DFT results

orthorhombic perovskite lanthanum scandate ((001) plane strained biaxially by +1%) was studied in DFT-PBE, where its electron effective mass equals 1.28 electron masses. Within PBE+D3(BJ), rock-salt cesium chloride [Fm-3m] is found to have an electron effective mass of 0.41 electron masses. Within DFT-PBE, Al4PAs2Sb [Amm2] is found to have an electron effective mass of 0.14 electron masses. Within rev-vdW-DF2, AlGa2BN4 [Cm] is found to have an electron effective mass of 0.29 electron masses. Sc3BiSeTe5 [Cm] was studied in PBE+D3(BJ), where its electron effective mass equals 0.31 electron masses. Within PBE+rVV10L, cubic cesium antimonide is found to have an electron effective mass of 0.14 electron masses. A two-dimensional (2D) nanosheet of MoWS2Se2 (+0.75% equibiaxial in-plane strain) was studied in DFT-PBEsol, where its electron effective mass equals 0.42 electron masses. Within DFT-PBE, Al2GaInSb4 [P-4m2] (remark: doubtful: the gap is so narrow that the bands may be inverted) is found to have an electron effective mass of 0.02 electron masses. Within DFT-PBE, GeHf5N8 [F-43m] is found to have an electron effective mass of 0.58 electron masses. Within DFT (LDA), GeSc4Te7 [P-3m1] is found to have an electron effective mass of 0.60 electron masses. InGa5Al2N8 [I-4m2] was studied in DFT (r2SCAN), where its electron effective mass equals 0.20 electron masses. Within LAK, strontium hafnate [R3m] (remark: doubtful) is found to have an electron effective mass of 0.50 electron masses. KLiSnN2 [P-4m2] (+1% biaxial strain in the (100) plane) was studied in DFT (r2SCAN), where its electron effective mass equals 0.21 electron masses. Within PBE+D3(BJ), W2SSe3 [P-3m1] is found to have an electron effective mass of 0.51 electron masses. SnSi3O8 [P3] was studied in DFT-PBEsol, where its electron effective mass equals 0.75 electron masses. Within DFT (LDA), AlB5N6 [Cm] ((001) plane strained biaxially by +2.4%) (remark: doubtful) is found to have an electron effective mass of 0.73 electron masses. La2Li2Si3O10 [I4/mmm] was studied in DFT-PBEsol, where its electron effective mass equals 0.69 electron masses. Within rVV10, SnSrBr4 [P4/nmm] (at 4 gigapascals) is found to have an electron effective mass of 0.45 electron masses. Within DFT (r2SCAN), orthorhombic zinc silicon nitride [Pna2_1] is found to have an electron effective mass of 0.34 electron masses. ScGaLu2O6 [P-6m2] (ε_[1-100] = +3%, uniaxial) was studied in DFT (LDA), where its electron effective mass equals 0.86 electron masses. Within WC, NbTaRb2O6 [Fm-3m] (fixed K2TaNbO6 cell) is found to have an electron effective mass of 0.38 electron masses. A two-dimensional (2D) nanosheet of MoWS4 (uniaxial strain of +1% in the sheet plane, transverse to the shortest primitive vector) was studied in DFT-PBEsol, where its electron effective mass equals 0.40 electron masses. Within MS2, BVO4 [I-4] is found to have an electron effective mass of 2.61 electron masses. Within r²SCAN+D4, Al4P3As [Amm2] is found to have an electron effective mass of 0.31 electron masses. Sn2LaKO6 [P4/mmm] was studied in DFT (LDA), where its electron effective mass equals 0.21 electron masses. Within PBEsol+D3(BJ), demicheleite-(Cl) (bismuth sulfochloride) [Pnma] (ε_[010] = -3%, uniaxial) is found to have an electron effective mass of 0.70 electron masses. Sc2Ge2Te5 [P-3m1] ((11-20) plane strained biaxially by +0.5%) was studied in DFT (LDA) (remark: doubtful), where its electron effective mass equals 0.45 electron masses. Within RPBE, GeCO4 [Cc] is found to have an electron effective mass of 0.81 electron masses. zinc-blende SiGe was studied in DFT (r2SCAN), where its electron effective mass equals 0.27 electron masses. Al2GaB3N6 [P3m1] was studied in mBJ, where its electron effective mass equals 0.70 electron masses. Within DFT (LDA), Sc2Cd3O6 [R3m] is found to have an electron effective mass of 0.27 electron masses. Within DFT-PBE, GeSi7C8 [R3m] is found to have an electron effective mass of 0.45 electron masses.